Simulation summary

When Cu₄Ni in P4₂/m, tetragonal is calculated with vdW-DF3-opt1, the calculated band gap is 0.00 eV. As measured, Cu0.8Ni0.2 (alloy) has a band gap of 0 eV (metallic, no gap).